Q: What does PBE0 give for a nearest-neighbor Lu_Hf–Al_Hf pair in monoclinic hafnium oxide (P2₁/c, monoclinic) (remark: the host may rearrange around Al_Hf–Lu_Hf(0))?
A: The binding energy Eb ((Al_Hf–Lu_Hf)⁰ formed from Al_Hf⁰ + Lu_Hf⁰, energy cost of separating the pair) is 1.24 eV.

Task: estimate the hybrid DFT (HSE06) result for a nearest-neighbor B_Si–B_C pair in 4H-silicon carbide.
Answer: binding energy Eb ((B_C–B_Si)⁰ formed from B_C⁰ + B_Si⁰, energy cost of separating the pair) 1.76 eV, binding energy Eb ((B_C–B_Si)¹⁻ formed from B_C⁰ + B_Si¹⁻, energy cost of separating the pair) 0.64 eV and binding energy Eb ((B_C–B_Si)²⁻ formed from B_C¹⁻ + B_Si¹⁻, energy cost of separating the pair) -0.51 eV

Q: What does hybrid DFT (HSE06) give for a nearest-neighbor Hᵢ–V_Al pair in α-alumina (R-3c, rhombohedral) (remark: the host may rearrange around v_Al–H_i(+1); v_Al can rearrange into a lower defect)?
A: The binding energy Eb ((V_Al–Hᵢ)¹⁺ formed from V_Al⁰ + Hᵢ¹⁺, energy cost of separating the pair) is 1.86 eV.

Q: What does hybrid DFT (HSE06) give for a nearest-neighbor Fᵢ–Cd_Ga pair in wurtzite gallium nitride (remark: Cd_Ga–F_i can rearrange into a lower defect; F_i can rearrange into a lower defect)?
A: The binding energy Eb (EF = Ev + Eg/2, energy cost of separating the pair) is -0.17 eV, the binding energy Eb (n-type limit, EF = Ec, energy cost of separating the pair) is -0.17 eV and the binding energy Eb (neutral defects, energy cost of separating the pair) is 0.84 eV.